DFT results

r2SCAN+rVV10 predicts that Tl3Ba2PaS6 (C2/m) has a bulk/shear modulus ratio of 2.07, a speed of sound (longitudinal) of 3.11 km s⁻¹, a shear sound velocity of 1.69 km s⁻¹, a mean acoustic wave velocity of 1.88 km s⁻¹, a θD of 180 K and a κph,min of 0.37 W/m·K.

r2SCAN predicts that Hf2Ti4Al3C3 (C2/c) (remark: metallic, and in good metals electrons carry most of the heat) has a bulk/shear modulus ratio of 1.26, a speed of sound (longitudinal) of 6.76 km s⁻¹, a shear sound velocity of 4.20 km s⁻¹, a mean acoustic wave velocity of 4.63 km s⁻¹, a θD of 565 K and a κph,min of 1.4 W/m·K.